Calculated properties

Calculations on a neutral As vacancy in IrAsTe (space group Pmn21) (24-atom cell, from the pure elements) with optB88-vdW (remark: doubtful: it includes the strain energy of another functional's geometry) yield a formation energy of 3.16 eV.